{"compound": "LiScN2F2", "space_group": "P21/c, No. 14", "method": "DFT-PBEsol", "mean distance from the F site to its 3 nearest neighbours [Å]": 2.080}